Computed values

According to r²SCAN, the crystalline Mo3Cr/a-HfO2 interface (remark: a learned potential made the glass) has a work function of the parted electrode of 4.635 eV and a unrelaxed work of separation of 2.458 J/m². According to r2SCAN+rVV10, Cu2CdGeTe4(001) (I-42m) deposited on Ge(100) (Fd-3m) has a work of separation of 0.88 J/m², a shortest distance across of 2.36 Å and an interface dipole of 0.12 eV. According to r2SCAN+rVV10, SrAg5(10-10) (P6/mmm) deposited on FePt(101) (P4/mmm) has a work of separation of 2.31 J/m², a shortest distance across of 2.66 Å and a contact potential of -0.67 eV. According to dielectric-dependent PBE0, amorphous Nb0.9Si0.1O2.45 on GaN (remark: a learned potential made the glass) has a computed insulator gap of 5.219 eV. At the r2SCAN+rVV10 level, TiN(100) (Fm-3m) deposited on MoP2(010) (Cmc21) shows a work of separation of 1.16 J/m², a shortest distance across of 2.44 Å and a contact potential of -2.12 eV. According to r2SCAN+rVV10, Pnma Sr2Ge(001) on Fm-3m MgSe(100) has a work of separation of 0.74 J/m², a shortest distance across of 2.61 Å and an interface dipole of -0.57 eV. According to r2SCAN+rVV10 with HSE06 band edges, PtSeS on ZrS2 has an electron barrier from the lower sheet into the upper of 0.378 eV. According to r2SCAN+rVV10, CuAu(101) on HfO2(001) (tetragonal zirconia structure) (remark: this method failed a lab check: a work of adhesion's change between two substrates) has a work of separation of 0.83 J/m², a work of adhesion (at most twice the metal's surface energy) of 0.83 J/m² and a contact angle of 114 degrees. At the r2SCAN+rVV10 with HSE06 band edges level, Pnma SrGd2O4(100) on C2/c Y2SiO5(10-1) (remark: 4f levels left out) shows a valence offset (film less substrate) of 1.59 eV and a conduction offset (film less substrate) of 0.12 eV. At the r²SCAN level, a NiSi contact to N-terminated diamond(111) shows an interface energy of 5.22 J/m². At the r2SCAN+rVV10 level, Pnma SrH2(100) on P-1 HfZrO4(001) [baddeleyite (001)] shows a work of separation of 2.10 J/m², a shortest distance across of 1.95 Å and an interface dipole of -1.09 eV. At the r2SCAN+rVV10 level, monolayer GaTe on Cu3Au(111) shows a unrelaxed work of separation of 0.739 J/m², a spacing of 2.596 Å, a work function of the contact of 4.869 eV and a change of vacuum level on adding the sheet of -0.778 eV.